Calculated properties

At the GGA-PBEsol level, tantalum zinc silicide (TaZn2Si) [P4/mmm] shows a resistivity times mean free path, ρλ (mean over directions) of 9.136 10⁻¹⁶ Ω m², a resistivity times mean free path, ρλ (in the basal plane) of 8.198 10⁻¹⁶ Ω m², a resistivity times mean free path, ρλ (along c) of 11.85 10⁻¹⁶ Ω m², a Poisson's ratio (Hill average) of 0.316, a longitudinal speed of sound in a polycrystal of 4.857 km/s and a transverse speed of sound in a polycrystal of 2.518 km/s. According to GGA-PBEsol, ScGaAl [P-6m2] has a resistivity times mean free path, ρλ (mean over directions) of 15.30 10⁻¹⁶ Ω m², a resistivity times mean free path, ρλ (in the basal plane) of 21.07 10⁻¹⁶ Ω m², a resistivity times mean free path, ρλ (along c) of 9.884 10⁻¹⁶ Ω m², a Poisson's ratio (Hill average) of 0.204, a longitudinal speed of sound in a polycrystal of 6.323 km/s and a transverse speed of sound in a polycrystal of 3.856 km/s. According to GGA-PBEsol, cadmium zirconium nitride (CdZr2N) [R-3m] has a resistivity times mean free path, ρλ (mean over directions) of 15.18 10⁻¹⁶ Ω m², a resistivity times mean free path, ρλ (in the basal plane) of 13.63 10⁻¹⁶ Ω m², a resistivity times mean free path, ρλ (along c) of 19.66 10⁻¹⁶ Ω m², a Poisson's ratio (Hill average) of 0.279, a longitudinal speed of sound in a polycrystal of 5.394 km/s and a transverse speed of sound in a polycrystal of 2.986 km/s. At the GGA-PBEsol level, tungsten titanium silicide (WTiSi2) [P4mm] shows a resistivity times mean free path, ρλ (mean over directions) of 10.84 10⁻¹⁶ Ω m², a resistivity times mean free path, ρλ (in the basal plane) of 8.928 10⁻¹⁶ Ω m², a resistivity times mean free path, ρλ (along c) of 18.98 10⁻¹⁶ Ω m², a Poisson's ratio (Hill average) of 0.242, a longitudinal speed of sound in a polycrystal of 6.531 km/s and a transverse speed of sound in a polycrystal of 3.812 km/s.